Calculated properties

hafnium mononitride (HfN) [Fm-3m], fully relaxed (111)[11-2] shear deformation; r2SCAN meta-GGA (remark: past the first instability in r2SCAN); strain normal to the plane (at 49% shear strain) 19.7 %
In-Ga-Zn oxide (amorphous, 2:1:3 metal atomic ratio), In atom (with a share of the trapped electrons; neighbours O at 2.08, 2.22, 2.26, 2.45 and 2.46 Å; nearest metal Zn at 2.58 Å; 4.91 Å from the defect) at interstitial H (charge -1; as a hydroxyl; nearest metals Zn at 2.4 Å, Ga at 2.4 Å, Zn at 2.4 Å, Zn at 2.7 Å and Ga at 3.1 Å); r2SCAN ΔSCF (remark: not checked against measurements; a learned potential made the glass; it may ionize in a larger cell; metals trap two of the electrons, and in HSE06 such forms are almost never as stable as charge +1; without the cell's charged background, about 0.2 eV higher per unit of positive charge); core-level In 3d binding-energy shift (relative to its element's mean in the defect-free film) -1.04 eV
cubic indium(III) phosphide [F-43m], complex formed by interstitial hydrogen and an oxygen-on-phosphorus substitution, charge +1, spin 1/2, about C3v symmetry, nucleus: P with 4 In at 2.55 to 2.59 Å, 4.11 Å from the atom with the most spin, mean of 6 alike; r2SCAN on HSE06 geometries (remark: this charge is never the stable one; the isotropic part lacks core polarization); isotropic ³¹P hyperfine coupling a 3.63 MHz; axial ³¹P hyperfine coupling b (A∥ = a + 2b) 3.03 MHz
(1,3-cyclohexadiene)(cyclo[C(CH₂)CHCHCHCH])Rh fragment on Rh(100), chd: 1,3-cyclohexadiene; optB88-vdW//rev-vdW-DF2 (remark: the same calculation in rev-vdW-DF2 missed its lab check; an adsorbate's ring lies on the surface, and has nearly left its metal; some starts fell apart, so it may be short-lived); formation energy (against Rh(s), CH4(g) and H2(g)) 8.80 eV
Sn atom migration along the coincidence-matched Cu(111)/TiN(111) heterointerface with Ti-terminated TiN, surface cell ratio 4:3, misorientation 30°, ε1 = -2.4% and ε2 = -2.4% in TiN; RPBE (remark: the same calculation in r2SCAN missed its lab check; an idealized interface); activation energy including any defect formation (along [-101]) 1.30 eV; activation energy including any defect formation (along [1-21]) 1.30 eV; activation energy in the easiest direction minus the bulk's -0.16 eV; activation energy in the easiest direction minus the bulk's, plus the segregation energy -0.57 eV
indium gallium oxide (amorphous, 1 In per 5 Ga), O atom (bonded to 1 In and 2 Ga; 3.28 Å from the defect) at an O vacancy with two H 4.2 and 7.2 Å away (charge +2; as one H on metal and a hydroxyl; the missing O was bonded to 3 Ga; the metals nearest to the vacant site are Ga at 1.9 Å, Ga at 2.2 Å, Ga at 2.3 Å, Ga at 3.0 Å and Ga at 3.0 Å); LAK on r2SCAN geometries (remark: such values missed their lab check; a learned potential made the glass); quadrupole coupling C_Q of ¹⁷O 5.04 MHz
In-Ga-Zn oxide (amorphous, 1:4:1 metal atomic ratio), O atom (neighbours Ga at 1.87 Å (which has 4 O), In at 2.11 Å (5 O), In at 2.22 Å (5 O); 2.62 Å from the defect) at an O vacancy holding one H (charge +1; as H on metal; the missing O was bonded to 1 In and 2 Ga; nearest metals Ga at 1.8 Å, Ga at 1.9 Å, In at 2.4 Å, Ga at 3.2 Å and Ga at 3.5 Å); LAK on r2SCAN geometries (remark: such values missed their lab check; a learned potential made the glass; the sign means little, as η is near 1); quadrupole coupling C_Q of ¹⁷O 5.11 MHz; field-gradient asymmetry η 0.93
gas-phase dissociation AsCl2(NEt2) → AsCl2 + NEt2; CCSD(T)//ωB97X-D3(BJ) (remark: not checked against measurements); bond dissociation energy at 0 K 2.63 eV
C adatom on the Mo(321) surface with an initial O areal density of 18.9 nm⁻², 1.11 nm² of surface per periodic cell; RPBE//rev-vdW-DF2 (remark: the same calculation in rev-vdW-DF2 missed its lab check on clean surfaces; the surface itself rearranges; the layer rearranges into a higher form than its reference, and a lower one may exist; the layer has a lower arrangement that the search missed; may include a further rebuilding of the surface); formation energy (against CH4(g) and H2(g)) 0.68 eV; change in adsorption energy from the clean surface (positive if weaker) -0.66 eV
AlN [P63mc], cleavage through a sheet of S on N sites in the (10-10) plane, wurtzite structure, 1.62 S per nm² or 1 per 4 primitive cells of the plane, neutral cell, cut between atomic planes 1.79 Å apart, with Al and N outermost on both sides; PBEsol on rescaled r2SCAN geometries (remark: not checked against measurements); change in the rigid work of separation per S atom (from the pure crystal's) -3.50 eV; peak traction (in rigid separation, estimated at r2SCAN's peak opening) 37.8 GPa; relative change in the peak traction (from the pure crystal's, estimated at r2SCAN's peak opening) -10.3 %
the reaction Pt(acac)2(g) + 16 N2O(g) → Pt(s) + 10 CO2(g) + 7 H2(g) + 16 N2(g), acac: acetylacetonate; CCSD(T) with measured sublimation enthalpies; reaction enthalpy at 298 K -48.67 eV
cobalt disilicide (CoSi₂) [Fm-3m], complex formed by a cobalt vacancy defect and interstitial tantalum, in a hole beside the vacant site; DFT (PBEsol) (remark: not checked against measurements; probably only metastable against splitting into two defects); formation energy relative to that of off-center Ta on Co's site -0.47 eV; formation energy relative to that of Ta's most stable site (extreme Co-rich limit, where a native defect costs no energy) 1.46 eV; formation energy relative to that of Ta's most stable site (extreme Si-rich limit, where a native defect costs no energy) 0.61 eV; formation energy relative to that of Ta's most stable site (chemical potentials midway between their two extremes) 1.04 eV
reaction N₂H₄* → NH₂NH* + H* on Ru(0001) precovered with 2.0 TMM per nm², 1.02 nm² cell, tmm: trimethylenemethane; rev-vdW-DF2 (remark: this method missed its lab check on clean surfaces' barriers); activation barrier from the adsorbed reactant 0.71 eV; reverse activation barrier from the separately adsorbed products 1.62 eV; energy of the transition state less that on the clean surface, both relative to the gas 0.26 eV
the aqueous cleavage of the Si-N bond of Si(SiH3)3-NHSiH3 (a cluster model of silicon-rich nitride) by acid hydrolysis with H3O⁺, 3 further explicit waters, etchant at 1 mol/L, associative path; ωB97M-V/C-PCM//B3LYP-D4 (remark: this method missed its lab check); Gibbs energy of the reactant complex relative to the separated reactants (25 °C) 21.6 kJ/mol; Gibbs energy of the intermediate relative to the separated reactants (adduct, 25 °C) 28.8 kJ/mol; Gibbs energy of the product complex relative to the separated reactants (25 °C) -23.3 kJ/mol
a-InGaZnO₄, reaction Zn-O + HCl → Zn-Cl + H-O of one molecule with one Zn-O bond, at one 2.05 Å bond chosen for a low-lying TS, where the attacked Zn has 4 O neighbors and the leaving O has 2 Ga and 2 Zn, at 99°, 113° and 126° to the bond; rev-vdW-DF2 on r2SCAN+rVV10 geometries (remark: the same calculation in r2SCAN+rVV10 missed its lab check on reaction energies; a learned potential made the glass; other bonds change too; the search is unsure in glasses with a metal; the molecule falls apart with no barrier); reaction energy (from the free gas and the empty glass, negative if favourable) -0.14 eV
α-quartz silicon dioxide [P3₂21], cadmium-on-silicon substitution, charge +2, spin 2, about C2 symmetry, nucleus: Si with 4 O at 1.60 to 1.63 Å, 3.59 Å from the atom with the most spin, mean of 2 alike; HSE06 hybrid DFT (remark: a lower, rearranged state exists; the ground state is unsure); net spin on the atom (in its Voronoi cell) 0.000 electrons; net p spin on the atom (in its PAW sphere) -0.001 electrons
gaseous W(C6H6)(CO)3, name: (benzene)tricarbonyltungsten; binary-encounter-Bethe (BEB) theory on G0W0 levels//ωB97X-D3(BJ) (remark: not checked against measurements); total electron-impact ionization cross section at 8 eV 0.500 Å²; total electron-impact ionization cross section at 10 eV 1.95 Å²; total electron-impact ionization cross section at 12 eV 3.37 Å²; total electron-impact ionization cross section at 15 eV 5.99 Å²; total electron-impact ionization cross section at 20 eV 12.0 Å²; total electron-impact ionization cross section at 30 eV 20.8 Å²
CuAu-I ordered In₀.₅Ga₀.₅As [P-4m2], complex formed by a gallium vacancy defect and a tellurium-on-arsenic substitution, chemically ordered alloy, most stable configuration at every charge state; r2SCAN meta-GGA (remark: not checked against measurements); transition level above valence band (-1/-2) 0.21 eV; pressure coefficient of the transition level's height above the valence band (-1/-2) -2 meV/GPa; pressure coefficient of the transition level's depth below the conduction band (-1/-2) 98 meV/GPa
bixbyite indium(III) oxide [Ia-3], bismuth-on-indium substitution, charge +1, spin 1/2, on the In site with 6 O at a mean 2.19 Å, about C2 symmetry, nucleus: In with 6 O at 2.12 to 2.26 Å, 3.42 Å from the atom with the most spin, mean of 2 alike; PBEsol on HSE06 geometries (remark: the isotropic part lacks core polarization); isotropic ¹¹⁵In hyperfine coupling a 6.20 MHz; axial ¹¹⁵In hyperfine coupling b (A∥ = a + 2b) 0.12 MHz
amorphous Ga₂O₃, O atom (bonded to 3 Ga; 3.86 Å from the defect) at an O vacancy holding one H (charge +1; as H on metal; the missing O was bonded to 3 Ga; nearest metals Ga at 1.9 Å, Ga at 2.0 Å, Ga at 2.4 Å, Ga at 2.8 Å and Ga at 3.6 Å); r2SCAN meta-GGA (remark: not checked against measurements; a learned potential made the glass; without the cell's charged background, about 0.2 eV higher per unit of positive charge; with the core hole its sign may differ); initial-state O 1s binding-energy shift (relative to its element's mean in the defect-free film) 0.44 eV; initial-state O 1s binding-energy shift (relative to the same atom without the defect) -0.02 eV
Ti diffusion in bulk fcc Ir; r2SCAN meta-GGA (remark: this method missed its lab check); activation energy including any defect formation 4.43 eV
the reaction Al(CH3CH(CH2)CH3)2Cl* → Al(CH3CH(CH2)CH3)2* + Cl* on Al-terminated D023-ZrAl3(110); rev-vdW-DF2 (remark: this method missed its lab check); activation barrier from the adsorbed reactant 0.12 eV; energy of the transition state relative to the gas-phase reactant -1.53 eV
In-Ga-Zn oxide (amorphous, 5:1:3 metal atomic ratio), O atom (bonded to 3 In and 1 Zn; 2.75 Å from the defect) (the lower in coupling of 2 such) at an O vacancy with one H 2.5 Å away (charge -1; as H on metal; the missing O was bonded to 2 In, 1 Ga and 1 Zn; the metals nearest to the vacant site are In at 1.8 Å, In at 1.9 Å, In at 2.7 Å, In at 3.3 Å and Ga at 3.6 Å); HSE06 on r2SCAN geometries (remark: such values missed their lab check; a learned potential made the glass; it may ionize in a larger cell; metals trap two of the electrons, and in HSE06 such forms are almost never as stable as charge +1); quadrupole coupling C_Q of ¹⁷O 0.86 MHz
scandium replacing one tantalum atom 0.9 Å below the nitrogen-terminated (10-11) face of ε-phase TaN; RPBE on rescaled rev-vdW-DF2 geometries (remark: the same calculation in rev-vdW-DF2 missed its lab check on pure metals); substitution energy (Sc taken from solid Sc, Ta returned to solid Ta) -1.02 eV; segregation energy (from the like site 3.3 Å deep, negative if this site is favored) -0.65 eV